{"compound": "ordered PtSe1.2Te0.8", "space_group": "No. 156", "system": "at 1 GPa", "method": "r2SCAN+D3(BJ)", "change in volume [%]": -1.889}
{"compound": "ScTiO", "space_group": "P4/nmm", "method": "LAK", "density of states within about 0.2 eV of the Fermi level [states/eV per atom]": 0.740}